[anisotropic Eliashberg theory in PBEsol] RbBiO3 in Pm-3m: Tc (aniso. Eliashberg) = 13.6 K
[r2SCAN, from the optical spectrum] Li4CuH3 in R-3m: plasma frequency of the conduction electrons = 4.23 eV
[DFT (r2SCAN)] tetragonal strontium zinc silicide SrZn₂Si₂ in I4/mmm, tetragonal: formation energy = -0.36 eV per atom
[r2SCAN+rVV10] Ir2Te2IBr in Pmm2: density = 8.69 g/cc, formation energy with respect to competing phases = 36 meV/atom, E_coh per atom = 4.12 eV per atom, DOS at the Fermi level = 0.09 per eV per atom
[hybrid DFT (HSE06)] NaTlO2 in R-3m: computed minimum direct band gap = 1.96 eV, density = 8.04 g/cc, formation energy with respect to competing phases = -136 meV/atom
[optB86b-vdW] tetragonal Sr₃Cu₂S₂F₄ in I4/mmm, tetragonal: net spin moment = 0.00 μB per atom
[DFT (r2SCAN)] monoclinic yttrium iron silicide YFeSi₂ in P2₁/m, monoclinic, treated as non-magnetic: formation energy = -0.62 eV per atom
[PBEsol with the coupling to phonons] BaPtAg3 in I4mm: Sommerfeld constant γ = 5.39 mJ/(mol K²)